First-principles data

LiNbCoAl [F-43m], uniaxially strained by -0.8% along [110] by DFT (PBEsol) => calculated smallest valence-to-conduction band gap at the same k-point 0.970 eV
Au2AlGaSe4 [I222] by r2SCAN0 => calculated smallest valence-to-conduction band gap at the same k-point 2.515 eV
Cs3Rb3Bi2 [P3m1], -0.8% biaxial strain in the (0001) plane by hybrid DFT (HSE06) => calculated smallest valence-to-conduction band gap at the same k-point 0.477 eV, energy relative to the unstrained structure 0.037 meV per atom, average in-plane stress (tensile positive) -0.186 GPa
Be4ZnS5 [I-4m2] by mBJ => calculated smallest valence-to-conduction band gap at the same k-point 4.203 eV